Calculated properties

CsScZnF6 (space group P312)
functional: SevenNet-0 (machine-learned potential)
Hill-averaged shear modulus GH: 10.83 GPa
Young's modulus (Voigt–Reuss–Hill average): 28.75 GPa
C11: 62.06 GPa
C12: 34.89 GPa
C13: 16.13 GPa
C33: 26.43 GPa